DFT results

DFT (PBEsol) run on TaAu3SeS3 in R3m finished: E_f = -0.34 eV atom⁻¹